r2SCAN-D4//PBE0-D3(BJ) run on gas-phase reaction SnBr4 + H2O → SnBr3(OH) + HBr (remark: not checked against measurements) finished: enthalpy change of the reaction at 298 K = 68.5 kJ/mol
ωB97M(2)//PBE0-D3(BJ) run on gas-phase reaction Zn(NHMe)2 → Zn(NHMe) + NHMe (remark: not checked against measurements) finished: DH_298 (bond dissociation enthalpy) = 325.3 kJ/mol
DFT-HSE06 run on monoclinic hafnium dioxide [P2_1/c, No. 14], Cd replacing Hf (CdHf), total magnetization (μB): 2 for q = +2, 1 for q = +1 (remark: the same atoms are lower as another defect; such values missed their lab check) finished: effective vibrational energy ħΩ of the charge +2 state along the +2/+1 configuration coordinate = 25 meV, E_rel (q = +1, from the q = +2 geometry) = 1.11 eV, S (q = +1, from the q = +2 geometry) = 32, effective vibrational energy ħΩ of the charge +1 state along the +2/+1 configuration coordinate = 29 meV, emission bandwidth at 0 K for electron capture by a center of charge +2 = 0.47 eV
DFT-r2SCAN run on N at the Mo(001)/TiN(001) coincidence interface, most stable interstitial site, one solute atom per 0.79 nm², matched at 8:9 surface cells, rotated by 45°, TiN strained by -0.7% and -0.7% (remark: not checked against measurements; an idealized interface, with no sites tried inside the TiN) finished: E_seg vs. interstitial solute in bulk Mo (E_seg < 0: segregation favored) = -1.90 eV
r2SCAN+rVV10 run on Mo-substitutional Cu in freestanding ML 2H-MoS2 (remark: such values missed their lab check) finished: ε(+1/0) − E_v = 0.17 eV, E_c − ε(+1/0) = 1.60 eV, (+1/0) charge transition level relative to the vacuum level = -5.99 eV, ε(0/−1) − E_v = 1.10 eV, E_c − ε(0/−1) = 0.67 eV, (0/-1) charge transition level relative to the vacuum level = -5.06 eV
PBEsol with spin–orbit coupling + Landauer transport run on the asymmetric 21.8° grain boundary (1 -5 3)/(1 -17 5) (Σ21) in CsCl-type IrAl (remark: the same calculation in r2SCAN missed its lab check on pure metals' clean boundaries; may not be converged) finished: resistance–area product (RA) = 6.74 fΩ m², mean electron reflectance with the (1 -5 3) grain as the incident side = 67.3 %, mean electron reflectance with the (1 -17 5) grain as the incident side = 68.0 %, Landauer conductance per unit area = 0.1004 ×10¹⁵ S/m²
RPBE//rev-vdW-DF2 run on the reaction BHF2* → BHF* + F* on Mo(321) (remark: not checked against measurements) finished: reaction energy for separately adsorbed reactants and products = -1.00 eV
PBE0-D3(BJ) run on gaseous W(CH3)6 finished: magnitude of the electric dipole moment, μ = 1.41 D, E(HOMO) = -6.98 eV, calculated HOMO–LUMO separation = 4.88 eV, zero-point vibrational energy = 569.3 kJ/mol, S° at 298 K = 456 J/(mol K)
DFT-r2SCAN run on GaN [F-43m], interstitial Li at the intrinsic stacking fault on (111), charge +1 (remark: not checked against measurements) finished: minimum segregation energy over sites in the planar fault, for the side of the polar fault on which the defect has the lower energy, negative if bound to the fault = 0.353 eV, dopant segregation energy at the most favorable site near the fault, taken from the side of the polar fault with the lower dopant energy, negative values meaning segregation is favored = -0.004 eV
a mean-field microkinetic model on RPBE//rev-vdW-DF2 (worse than guessing on published processes) run on thermal ALD of TiAl on Al-terminated γ-TiAl(110) from Ti(CH3CH(CH3)O)4, then Al(CH3)3, doses: 10 Pa for 2 s then 100 Pa for 10 s, with 5 s purges (remark: this model missed its lab check; the model has no sink for the precursor's carbon, so any that stays limits growth; saturation is unsure, as dense layers rebuild the surface; no growth of TiAl, with solid TiC favoured; that may be false, as this functional puts deposition too far uphill; not yet steady) finished: net growth per cycle of aluminum at a deposition temperature of 200 °C = 0.016 atoms/nm², net growth per cycle of titanium at a deposition temperature of 200 °C = 0.00 atoms/nm²
PBEsol on HSE06 geometries run on beta-trisilicon tetranitride, pair made of C replacing N and O in an interstitial position (C(N)–O(i)), charge 0, spin 1/2, on the N site with 3 Si at a mean 1.74 Å, about Cs symmetry, nucleus: Si with 3 N at 1.71 to 1.74 Å and 1 C at 1.85 Å, 2.4 Å from the atom with the most spin (remark: the isotropic part lacks core polarization) finished: ²⁹Si Fermi contact term = 6.25 MHz, A_dip(²⁹Si) (A∥ = A_iso + 2A_dip) = 0.67 MHz
r2SCAN-D4/SMD//B3LYP-D4 run on aqueous oxidation of the Si-Si bond of SiH(SiH3)2-SiH3 (a cluster model of silicon) by peracetic acid with HF, 3 additional explicit water molecules, 1 M preassociated etchant, single-step oxidation (remark: this method missed its lab check) finished: Gibbs free energy of the reactant complex relative to the separated reactants at 25 °C = 27.3 kJ/mol, Gibbs energy of the transition state relative to the separated reactants (2 Si-O bonds form, Si-Si breaks, O-O breaks and 2 H transfers, 25 °C) = 81.5 kJ/mol, Gibbs free energy change from the separated reactants to the product complex at 25 °C = -438.5 kJ/mol